Calculated properties

[r2SCAN+rVV10] Ir(111)-(2×2) with 0.25 ML of O in fcc sites, Pt atom (in C9H15Pt; bonded to 8 C) of the adsorbed product of the step Pt(MeCp)Me3 → C9H15Pt* + H* (Pt(MeCp)Me3 dissociates at a C-H bond of the ring's methyl), adsorbed at a surface density of 0.98 × 10¹⁴ per cm² (remark: the product may have lower forms): shortest bond length Pt-C = 2.05 Å, longest bond length Pt-C = 2.43 Å, height above the adsorbate-free surface's top heavy atom = 3.5 Å